Calculated properties

compound & symmetry & system & theory & remark & result \\
\hline
hexagonal SiC & P6_3mc, no. 186 & O_Si at the (0001) double Shockley stacking fault (2SSF) of type (6,2), 4H, Zhdanov symbol read toward the Si-face, q = 0, referenced to its hexagonal site in bulk & r2SCAN (VASP) & not checked against measurements & relative energy of the site in a cubic-stacked layer 0.9 Å from the fault centre towards the anion-terminated face 0.002 eV; site energy ΔE in a cubic stacking environment, 1.6 Å from the centre of the planar defect towards the cation-terminated face 0.001 eV; relative energy of the site in a cubic-stacked layer 3.5 Å from the fault centre towards the anion-terminated face 0.010 eV; site energy ΔE in a cubic stacking environment, 4.1 Å from the centre of the planar defect towards the cation-terminated face 0.002 eV; site energy ΔE in a cubic stacking environment, 14.2 Å from the centre of the planar defect towards the cation-terminated face 0.024 eV \\
MoO2Br2/Si2H6 thermal ALD of MoSi2 on Mo/Si-terminated tetragonal MoSi2(110) & - & doses: 10 Pa for 2 s then 100 Pa for 10 s, with 5 s purges & a mean-field microkinetic model on optB88-vdW//rev-vdW-DF2 (worse than guessing on published processes) & this model missed its lab check; some by-products' volatility is assumed; no growth of MoSi2, with solid SiO2 favoured; that may be false, as this functional puts deposition too far uphill; not yet steady & net growth per cycle of molybdenum at a deposition temperature of 200 °C 0.013 atoms/nm²; net growth per cycle of silicon at a deposition temperature of 200 °C 0.026 atoms/nm² \\